DFT results

r²SCAN+rVV10 predicts that CrRu₅Al₄(110) surface (space group P4/mmm) (8.4 Å film) has a work function φ of 4.86 eV.
optB88-vdW predicts that the point defect Sb_Ca⁰ in Ca₂Pt₃Sb (space group R3̄m) (24-atom cell) has a mean density of states in a window of roughly ±0.4 eV centred on E_F of 0.406 states/eV per atom.
PBEsol predicts that Ag₄Al(110) surface (space group I4/m) (9.0 Å film) has a specific surface energy of 1.29 J m-2.
PBEsol predicts that Na₂AgPO₄(100) surface (space group I4̄2m) (9.6 Å film) has an electron affinity χ of 3.50 eV.
r2SCAN predicts that a neutral Bi-on-Pd antisite in PtPd3Bi8 (space group R-3) (24-atom cell) has a mean outward relaxation of the nearest neighbours around the defect of 0.267 Å and a largest displacement of a host atom of 0.281 Å.
HSE06 predicts that Mg₂Zn₃SSe₄(112̄0) surface (space group R3m) (8.0 Å film) has an electron affinity χ of 3.30 eV.
HSE12 predicts that a (110) film of CaPdBi (about 7 Å thick, with La for the outermost Ca) has a theoretical E_g of 0.00 eV.
HSE06 gives the point defect Te_P (site 3 of 4) in In₅AlP₄As₂ (space group Pm) (1 in 16) a theoretical widest DOS gap near the Fermi level E_F of 1.149 eV and a theoretical HOMO-LUMO gap of 0.000 eV.
rev-vdW-DF2 predicts that the point defect Sn_Bi in Sr₂HgPBi (space group P1̄) (1 in 6) (remark: doubtful: it includes the strain energy of another functional's geometry) has a substitutional energy of 0.42 eV.
HSE12s gives CaRuCoAs₂(100) surface (space group I4̄m2) (5.9 Å film) (remark: doubtful: the cell's symmetry or starting geometry may have kept it from a lower structure) a work function φ of 4.05 eV.
HSE12 predicts that HfTiInN(101̄0) surface (space group P3̄m1) (8.2 Å film) has a work function φ of 3.84 eV.
EAM (force field) predicts that Co₂Pt₃Ni₄ (space group C2/m) has a bulk modulus B_0 of 203 GPa.
mTASK gives the point defect Te_Se in Mg₂ZnSSe₂ (space group Cmc2₁) (1 in 16) a theoretical widest DOS gap near the Fermi level E_F of 4.938 eV and a theoretical HOMO-LUMO gap of 4.938 eV.
PET-MAD-S 1.6 (machine-learned potential) predicts that BeCd₃Te₂Se₂ (space group Cmm2) has a v_t (polycrystal) of 1.869 km/s and a Debye temperature from elastic wave velocities of 204.2 K.
r2SCAN predicts that Au substituting for Pt in BaPtSi3 (space group I4mm) (1 in 5) has a unit-cell edge length a of 4.450 Å, a unit cell dimension c of 10.06 Å, an average nearest-neighbor distance at the 5-coordinate dopant site of 2.599 Å and a per-atom volume change ΔV/V_0 of 1.016 %.
PBEsol predicts that CsSnBi (space group P63mc) has an elastic constant C44 of 14.15 GPa, a ν_VRH of 0.265, a v_L (polycrystal) of 2.478 km/s, a v_t (polycrystal) of 1.402 km/s and a Debye temperature from elastic wave velocities of 133.3 K.